DFT results

Crystal	Symmetry	System	Method	Remark	Result
TiMoCu	F-43m	-	DFT (r2SCAN)	-	average DOS within approximately ±0.2 eV of the Fermi level 0.382 states/eV per atom; mean carrier speed at the Fermi energy 2.268 10⁵ m/s; spin polarization near the Fermi level -52.81 %; largest local spin magnetic moment μ_spin 1.507 μ_B
HfTiN2	P4/mmm	+1.6% uniaxial strain along [110]	DFT (PBE)	-	average DOS within approximately ±0.2 eV of the Fermi level 0.423 states/eV per atom; mean carrier speed at the Fermi energy 7.204 10⁵ m/s; strain energy E_s 4.234 meV per atom; uniaxial stress σ (positive in tension) 8.105 GPa
Sn2TaSe3Te3	P3m1	-	r2SCAN+rVV10	-	average DOS within approximately ±0.2 eV of the Fermi level 0.502 states/eV per atom
tungsten disilicide (WSi2)	Fm-3m	-	DFT-LDA	-	average DOS within approximately ±0.2 eV of the Fermi level 0.779 states/eV per atom
vanadium disulfide (VS2)	-	nanosheet, ε_yy = +3%, other strain components zero, y in-plane and ⊥ shortest lattice vector	DFT-LDA	-	average DOS within approximately ±0.2 eV of the Fermi level 0.777 states/eV per atom; in-plane uniaxial stress (+ tensile, − compressive) 2.911 N/m
Li6CS	P-6m2	+3% (0001) biaxial strain	DFT (PBEsol)	-	average DOS within approximately ±0.2 eV of the Fermi level 0.101 states/eV per atom; strain energy E_s 7.263 meV per atom; mean biaxial stress (tension positive) 3.126 GPa
ordered Si0.5Ge0.125Sn0.375	P2	uniaxial strain ε = +3% along [010]	DFT (PBEsol)	-	average DOS within approximately ±0.2 eV of the Fermi level 0.054 states/eV per atom; strain energy E_s 5.449 meV per atom; uniaxial stress σ (positive in tension) 2.375 GPa
W4Re	R-3m	-	rev-vdW-DF2	-	average DOS within approximately ±0.2 eV of the Fermi level 0.668 states/eV per atom
MgPd	Pm-3m	on the lattice of MgAg	DFT (PBE)	-	average DOS within approximately ±0.2 eV of the Fermi level 0.430 states/eV per atom
TiWCP	R3m	+1.2% (10-10) biaxial strain	DFT (PBE)	-	average DOS within approximately ±0.2 eV of the Fermi level 0.533 states/eV per atom; mean carrier speed at the Fermi energy 3.851 10⁵ m/s
ScSbSeTe2	R3m	-2% (0001) biaxial strain	PBE+D3(BJ)	doubtful	average DOS within approximately ±0.2 eV of the Fermi level 0.034 states/eV per atom
GaVCGe	P3m1	-	DFT (PBEsol)	-	average DOS within approximately ±0.2 eV of the Fermi level 0.601 states/eV per atom; spin polarization near the Fermi level -18.71 %; largest local spin magnetic moment μ_spin 1.401 μ_B